Calculated properties

1. Ru(0001) slab, 4.3 Å film: DFT (PBE) surface energy γ 2.54 J/m^2
2. WC-type MoN(11-20) slab, 7.2 Å film: PBE+rVV10L (remark: doubtful: it includes the strain energy of another functional's geometry) surface energy γ 2.35 J/m^2
3. K3P (P63/mmc), (0001) surface, 15.2 Å film: PBE+D3 (remark: doubtful: it includes the strain energy of another functional's geometry) surface energy γ 0.32 J/m^2
4. MgMnMo2N4(11-20) slab (P-3m1), 7.1 Å film: SevenNet-l3i5 (machine-learned potential) surface energy γ 1.96 J/m^2
5. AlB2N2P (Imm2), (100) surface, 8.0 Å film: MACE-MPA-0 (machine-learned potential) surface energy γ 0.72 J/m^2
6. B2 MgAu(110) slab (Pm-3m), 11.5 Å film: DFT (PBEsol) surface energy γ 0.95 J/m^2
7. Y2O3 (R-3c), (0001) surface, 10.0 Å film: DFT (PBE) surface energy γ 1.36 J/m^2; vs lab value: Y2O3 (cubic, Ia-3): mean surface energy = 1.66 J/m² (surface enthalpy)
8. Cu4Al3(11-20) slab (R-3m), 6.7 Å film: DFT (r2SCAN) (remark: doubtful: it includes the strain energy of another functional's geometry) surface energy γ 1.29 J/m^2
9. Al2NP(11-20) slab (P3m1), 5.2 Å film: DFT (LDA) (remark: doubtful: it includes the strain energy of another functional's geometry) surface energy γ 1.00 J/m^2
10. CoNiCuSn(010) slab (P21/m), 6.4 Å film: DFT (PBE) surface energy γ 1.15 J/m^2
11. La2SSe2 (P-6m2), (11-20) surface, 7.0 Å film: DFT (PBEsol) (remark: doubtful: it includes the strain energy of another functional's geometry) surface energy γ 0.57 J/m^2
12. CoPt(11-20) slab (R-3m), 5.3 Å film: DFT (PBEsol) (remark: doubtful: it includes the strain energy of another functional's geometry) surface energy γ 2.61 J/m^2
13. TaGe2(0001) slab (P6222), 6.7 Å film: rVV10 (remark: doubtful: it includes the strain energy of another functional's geometry) surface energy γ 1.73 J/m^2
14. Ta2O5(010) slab (Cmmm), 19.7 Å film: DFT (PBE) surface energy γ 0.59 J/m^2
15. ZrTiCS(11-20) slab (R3m), 6.7 Å film: DFT (PBE) surface energy γ 1.95 J/m^2
16. InAlO3(11-20) slab (R3c), 5.1 Å film: SevenNet-l3i5 (machine-learned potential) surface energy γ 1.09 J/m^2